First-principles data

Compound  System  Method  Remark  Electron Schottky barrier height shift, doped minus undoped [eV]
arsenic impurity on the Si site at the 4H-SiC(0001)/Ti$_3$SiC$_2$(0001) interface  0.76×10¹⁴ atoms/cm²  r²SCAN  carriers limit the shift; an idealized interface; this method failed its lab check on Si and Ge  -0.11
In in place of Si at the interface of Ti5Si3(10-11) on Si(001)  1.69×10¹⁴ per cm²  HSE06  another sort of site lies lower; an idealized interface; the same calculation in r2SCAN failed its lab check  0.41
N_Si at the Er$_3$Si$_5$(11$\bar{2}$1)/Si(001) interface  1.69×10¹⁴ atoms/cm²  HSE06  another sort of site lies lower; a coarse k-mesh; a lone dopant may differ; an idealized interface; the same calculation in r2SCAN failed its lab check  -0.04
Bi segregated on the Si site at the C49-TiSi$_2$(021)/Si(110) contact interface  1.19×10¹⁴ atoms/cm²  r²SCAN  an idealized interface; this method failed its lab check  -0.12